{"formula": "diffusion of the O interstitial or interstitialcy along the (10-11) twin boundary in WC-type TaN", "xc": "RPBE", "remark": "not checked against measurements", "segregation energy from the same defect in bulk TaN (negative if bound) [eV]": -2.91}